GAM gives CaTeO4 (P2/c) a mean electronic relative permittivity of 3.662 and a long-wavelength refractive index (mean over directions) of 1.914.
GGA-PBEsol predicts that trigonal TiHf<sub>2</sub>SiC<sub>4</sub> (P3m1, #156) (remark: doubtful) has a mean electronic relative permittivity of 14.62, a mean lattice thermal conductivity at 300 K of 26.20 W/(m K), a lattice thermal conductivity across the c axis at 300 K of 36.05 W/(m K), a lattice thermal conductivity along the c axis at 300 K of 6.488 W/(m K), a mean lattice thermal conductivity at 300 K with a single isotope of each element of 26.95 W/(m K) and a long-wavelength refractive index (mean over directions) of 3.824.
r²SCAN predicts that tetragonal MgCs<sub>2</sub>I<sub>2</sub>Cl<sub>2</sub> (I4/mmm, #139) has a mean electronic relative permittivity of 2.986, a long-wavelength refractive index (mean over directions) of 1.728 and a birefringence (extraordinary less ordinary index) of 0.009.
SG4 predicts that trigonal AlGa<sub>4</sub>TlP<sub>6</sub> (P3m1, #156) (remark: doubtful) has a mean electronic relative permittivity of 11.48 and a long-wavelength refractive index (mean over directions) of 3.388.